Crystal, Space group, Case, Method, Result
Co2Nb3Si, "Fd-3m, No. 227", -, DFT (r2SCAN), E_f -0.3 eV/atom
HgXe35, P-6m2, (11-22) surface, r2SCAN+rVV10, surface formation energy 0.1 J m⁻²